Within GGA-PBEsol, SD-Li2NO2P (+1% (010) biaxial strain) (remark: without LO-TO splitting) is found to have a highest Γ-point phonon frequency of 1078 cm-1.

trigonal S3Sn2Zn (P3m1) was studied in GGA-PBE (remark: without LO-TO splitting), where its highest Γ-point phonon frequency equals 330 cm-1.